Calculated properties

trigonal Al2Be12Mg3N12 (space group P-31m) | MPB, on r²SCAN with the gap of HSE06 | min. wavelength for anomalous dispersion (negative β2) in a waveguide 496 nm
3R beta-CuSCN | MPB, on r²SCAN with the gap of HSE06 | min. wavelength for anomalous dispersion (negative β2) in a waveguide 751 nm
orthorhombic SnGa2Be2O7 (space group Cmc21) | MPB, on r²SCAN with the gap of HSE06 | min. wavelength for anomalous dispersion (negative β2) in a waveguide 654 nm
tetragonal RbBC4N4 (space group I41/a) | MPB, on r²SCAN with the gap of HSE06 | min. wavelength for anomalous dispersion (negative β2) in a waveguide 861 nm
hexagonal Be5MgN4 (space group P63mc) | MPB, on r²SCAN with the gap of HSE06 | min. wavelength for anomalous dispersion (negative β2) in a waveguide 521 nm
Lu2Mg2BeHfTi2O12 (space group I41/acd) | MPB, on r²SCAN with the gap of HSE06 | min. wavelength for anomalous dispersion (negative β2) in a waveguide 594 nm
monoclinic Al4InAs5 (space group P21) | MPB, on r²SCAN+rVV10 with the gap of HSE06 | min. wavelength for anomalous dispersion (negative β2) in a waveguide 696 nm
trigonal Be4ZnMgN4 (space group P-3m1), gap: HSE06 | MPB, on r²SCAN with the gap of HSE06 | min. wavelength for anomalous dispersion (negative β2) in a waveguide 521 nm
hexagonal BaS2 (space group P63/mmc) | MPB, on r²SCAN with the gap of HSE06 | min. wavelength for anomalous dispersion (negative β2) in a waveguide 873 nm
wurtzite BeTe | MPB, on r²SCAN with the gap of HSE06 | min. wavelength for anomalous dispersion (negative β2) in a waveguide 603 nm
BiMg2SbO6 (space group R3), gap: HSE06 | MPB, on r²SCAN with the gap of HSE06 | min. wavelength for anomalous dispersion (negative β2) in a waveguide 660 nm
monoclinic Bi5LaO9 (space group Cm) | MPB, on r²SCAN+rVV10 with the gap of HSE06 | min. wavelength for anomalous dispersion (negative β2) in a waveguide 757 nm
tetragonal Ca4GeSi3N8 (space group P-4) | MPB, on r²SCAN with the gap of HSE06 | min. wavelength for anomalous dispersion (negative β2) in a waveguide 579 nm
AgAlP2S6 (space group P-31c) | MPB, on r²SCAN with the gap of HSE06 | min. wavelength for anomalous dispersion (negative β2) in a waveguide 644 nm
rhombohedral MgCN2 (space group R-3m) | MPB, on r²SCAN with the gap of HSE06 | min. wavelength for anomalous dispersion (negative β2) in a waveguide 617 nm
1T-HfS2 (space group P-3m1) | MPB, on r²SCAN with the gap of HSE06 (remark: the shortest wavelength that was tried) | min. wavelength for anomalous dispersion (negative β2) in a waveguide 868 nm
tetragonal Ti2Hf3SiO12 (space group I41/a) | MPB, on r²SCAN with the gap of HSE06 | min. wavelength for anomalous dispersion (negative β2) in a waveguide 555 nm
LiMg2Be8AlN8 (space group C2/m), gap: G0W0 | MPB, on r²SCAN with the gap of G0W0@r²SCAN | min. wavelength for anomalous dispersion (negative β2) in a waveguide 473 nm
trigonal Sn2Ga4Be2SiO14 (space group P31) | MPB, on r²SCAN with the gap of HSE06 | min. wavelength for anomalous dispersion (negative β2) in a waveguide 562 nm
monoclinic AlScLu2O6 (space group P21/c) | MPB, on r²SCAN with the gap of HSE06 | min. wavelength for anomalous dispersion (negative β2) in a waveguide 513 nm
rhombohedral B22P4S3 (space group R-3m) | MPB, on r²SCAN with the gap of HSE06 | min. wavelength for anomalous dispersion (negative β2) in a waveguide 579 nm
orthorhombic CuSi2N3 (space group Cmc21) | MPB, on r²SCAN+rVV10 with the gap of HSE06 | min. wavelength for anomalous dispersion (negative β2) in a waveguide 558 nm
1T-GeS2 (space group P-3m1) | MPB, on r²SCAN with the gap of HSE06 (remark: the shortest wavelength that was tried) | min. wavelength for anomalous dispersion (negative β2) in a waveguide 936 nm